Calculated properties

* Cu4PtPd15 (No. 123): r²SCAN plasma frequency 5.19 eV, rms Fermi velocity 3.64 ×10⁵ m/s, resistivity times mean free path 8.62 ×10⁻¹⁶ Ω m², lowest plasma frequency 4.80 eV, highest plasma frequency 5.37 eV, resistivity times mean free path along best axis 7.99 ×10⁻¹⁶ Ω m²